When the reaction O-H* + Ge2H6 → O-GeH3* + GeH4 on a-SiO2 in the dried state (surface concentration of free OH: 1.4/nm²) with Si sites that are strained and exposed (1.45 nm² cell, gas at 10 Pa) is calculated with transition-state theory on optB88-vdW//r2SCAN+rVV10 (remark: r2SCAN+rVV10 missed its lab check on sticking probabilities; one patch of a glass that a learned potential made; the slab has a lower form; with estimated vibrations), the log10 of the rate constant of the reaction from the adsorbed state in s⁻¹ (250 °C) is -8.9.

When the reaction aniline → NHPh* + H* (by N-H scission) on amorphous Al2O3 with 7.2 F per nm² (1.11 nm² cell, gas at 10 Pa) is calculated with transition-state theory on rev-vdW-DF2//r2SCAN+rVV10 (remark: this method missed its lab check on sticking probabilities; includes a rearrangement of the surface; one patch of a glass that a learned potential made; the slab has a lower form; with estimated vibrations), the log10 of the rate constant of the reaction from the adsorbed state in s⁻¹ (250 °C) is -3.9.

We ran transition-state theory on optB88-vdW//r2SCAN+rVV10 on the reaction [C2H2N3]* + HfCp(NMe2)3 → NMe2* + [C2H2N3]Hf(C5H5)(NMe2)2 (HfCp(NMe2)3 = (cyclopentadienyl)tris(dimethylamido)hafnium) at a full inhibitor layer of 1,2,4-triazole (bound by triazole + NH2* → C2H2N3* + NH3; 3.4 per nm²) on amorphous Si3N4 with surface densities of 4.3 NH2 and 4.3 NH per nm² (1.16 nm² cell, gas at 10 Pa) (remark: not checked against measurements; from a constrained structure, not a true saddle; its edge-sharing tetrahedra may be unusually reactive; one patch of a glass that a learned potential made; the slab has a lower form; with estimated vibrations) and found that its log10 of the rate constant of the reaction from the adsorbed state in s⁻¹ (250 °C) is 1.3.